DFT results

Tl$_3$SbS$_3$ [R3m, #160], v$_{Tl}^{×}$, 28 atoms per supercell, pure elements as reference by PET-MAD-S 1.6 (machine-learned potential) → E$_f$ 1.3 eV
MgZnSe$_2$ [P3m1, #156], v$_{Zn}^{×}$, 36-atom simulation cell by PBEsol → total magnetic moment per cell 2 μ_B, maximum local spin moment 0.361 μ_B
(010)-oriented Sc$_3$AlN$_4$ surface [C2/m, #12], thickness t = 7.8 Å by r2SCAN → calculated E$_{gap}$ 0.9 eV
beta-Ga2O3 [C2/m], (100) surface, 12.1 Å film by PBE → ionisation energy 7.0 eV